We ran DFT (PBE) on rhombohedral BaSrHf2Au4Bi4 (No. 160) (using the BaSrHf2Pt4Bi4 cell parameters) (remark: doubtful) and found that its near-Fermi-level density of states (DOS, window half-width ≈ 0.4 eV) is 0.472 states/eV per atom. When La2ScAlO6 (P-6m2) is calculated with MACE-MPA-0 (machine-learned potential), the average volume per atom is 14.5 Å3/atom.